At the MACE-MPA-0 (machine-learned potential) level, a neutral Cu-on-Au antisite defect in Sn₂CuAuNi₄ (R3̄m) (32-atom supercell, referenced to the pure elements) shows a ΔEf of -0.05 eV.

At the DFT-r2SCAN level, a neutral Al-on-B antisite defect in AlBN₂ (R3m) (28-atom supercell, referenced to the pure elements) shows a ΔEf of -1.57 eV.

At the PET-OMAD-S (machine-learned potential) level, a neutral Si-on-Ge antisite defect (site 3 of 4) in GeSi₂ (Cm) (36-atom supercell, Ge-rich conditions) shows a ΔEf of -0.05 eV.

According to DFT-PBE, a neutral O vacancy (12-fold site) in LaYO₃ (lanthanum yttriate) (P3m1) (30-atom supercell, referenced to the pure elements) (remark: doubtful: it includes the strain energy of another functional's geometry) has a ΔEf of 6.48 eV.